* wurtzite ZnO with 25% Cd on the cation sublattice, (0001) epitaxial film, -1% biaxial strain, alloy modeled by one Zn36Cd12O48 SQS, polarization reversal of 48 formula units along the lowest path found without constraints: HSE06 on r²SCAN+rVV10 geometries calculated band gap (at the transition state) 1.99 eV
* La-doped antipolar orthorhombic Pbca ZrO2 with 6.25% La on the cation sites and 1.56% charge-compensating O vacancies on the O sites, -2% biaxial strain relative to the polar phase's (111) plane, lowest-energy orientation for this phase, one Zr30La2O63 SQS cell: HSE06 on r²SCAN+rVV10 geometries (remark: not checked against measurements) calculated band gap (counting any defect levels) 4.87 eV